First-principles data

crystal & space group & functional & result \\
\hline
GaPdCa & Pnma & r²SCAN & elastic tensor component C$_{44}$ 37.6 GPa; elastic tensor component C$_{55}$ 24.7 GPa; elastic tensor component C$_{66}$ 12.0 GPa \\
Ir$_{5}$RhV$_{2}$ & Amm2 & r²SCAN & ⟨q$_{Bader}$⟩(V) 1.38 e; ⟨q$_{Bader}$⟩(Rh) -0.24 e; ⟨q$_{Bader}$⟩(Ir) -0.50 e \\